## SrMgAu2Sn (space group I-4m2)
TPSS results
remark: doubtful: it includes the strain energy of another functional's geometry
ΔHf: -0.58 eV per atom

## CaAuAs (space group P63mc)
BEEF-vdW results
ΔHf: -0.84 eV per atom

## Sr3AsFBr2 (space group P4/mmm)
hybrid DFT (HSE06) results
ΔHf: -2.22 eV per atom

## Si3Sb4 (space group Fd-3m)
MS1 results
ΔHf: 0.49 eV per atom

## NaSr2InI2Br4 (space group P1)
MACE-MPA-0 (machine-learned potential) results
ΔHf: -1.74 eV per atom

## ZrWVN2 (space group Cc)
DFT (PBEsol) results
ΔHf: -1.01 eV per atom

## stannite CuZn2GaSe4 (space group I-42m)
r²SCAN+SOC results
remark: doubtful: it includes the strain energy of another functional's geometry
ΔHf: -0.71 eV per atom

## Ag3NbS2Te2 (space group C2)
hybrid DFT (HSE06) results
ΔHf: -0.36 eV per atom

## NbAgNi4 (space group F-43m)
DFT (PBEsol) results
ΔHf: -0.18 eV per atom

## LaPdGe (space group P63/mmc)
hybrid DFT (HSE06) results
remark: doubtful: it includes the strain energy of another functional's geometry
ΔHf: -1.06 eV per atom

## Sn2PbSi (space group C2)
PET-MAD-S 1.6 (machine-learned potential) results
ΔHf: 0.17 eV per atom

## Ta4Rh4Ga2BiSb (space group I-4)
DFT (PBEsol) results
ΔHf: -0.38 eV per atom